DFT results

At the BLYP level, CaCu4In (No. 216) shows a lowest optical phonon at the zone centre (negative if imaginary) of 95.27 cm⁻¹.
At the HSE level, Na2CsNbO4 (I-42m) (-3% biaxial strain in the (001) plane) shows a lowest optical phonon at the zone centre (negative if imaginary) of 83.02 cm⁻¹.
According to HSE, CsZn2BO3Cl2 (No. 155) (ε_biax = -1.5% in the (0001) plane, all other strains zero) has a lowest optical phonon at the zone centre (negative if imaginary) of 33.74 cm⁻¹.
At the PET-MAD-S 1.6 (machine-learned potential) level, Ca2Zn2Al (No. 71) shows a lowest optical phonon at the zone centre (negative if imaginary) of 102.4 cm⁻¹.
At the GGA-PBEsol level, AuAlS2 (No. 15) (under biaxial strain of +1.5% in the (001) plane) shows a lowest optical phonon at the zone centre (negative if imaginary) of 54.89 cm⁻¹.
According to HSE, LaGe2 (No. 141) (using the LaSi2 cell parameters) has a lowest optical phonon at the zone centre (negative if imaginary) of 67.10 cm⁻¹.
At the r²SCAN+D4 level, RbNaCd2P2 (No. 99) (using the RbNaMg2P2 cell parameters) shows a lowest optical phonon at the zone centre (negative if imaginary) of 75.80 cm⁻¹.
According to HSE, Li3AsO4 (No. 121) has a lowest optical phonon at the zone centre (negative if imaginary) of 257.9 cm⁻¹.
At the rVV10 level, HfTa2Pt2S10 (No. 12) shows a lowest optical phonon at the zone centre (negative if imaginary) of 45.34 cm⁻¹.
According to SevenNet-0+D3(BJ) (machine-learned potential), Ba2CdF6 (P-3m1) has a lowest optical phonon at the zone centre (negative if imaginary) of -122.5 cm⁻¹.
At the rVV10 level, CaMnBr5Cl (No. 1) shows a lowest optical phonon at the zone centre (negative if imaginary) of 19.25 cm⁻¹.
At the PET-OMAD-S (machine-learned potential) level, Zr2VB4 (No. 71) (under biaxial strain of +1.2% in the (001) plane) shows a lowest optical phonon at the zone centre (negative if imaginary) of 172.3 cm⁻¹.